Computed values

formula & space group & theory & maximum clamped Pockels coefficient r^S [pm/V] & maximum clamped electro-optic figure of merit n³r [pm/V] & maximum clamped n³r/ε (ε along the applied field) [pm/V] \\
\hline
tetragonal AuAlSiSe$_{4}$ & I$\bar{4}$, No. 82 & at 0 K, r2SCAN & 9.09 & 167.1 & 12.53 \\
bastnäsite-type yttrium fluoride carbonate & - & at 0 K, r2SCAN & 1.73 & 9.1 & 0.82 \\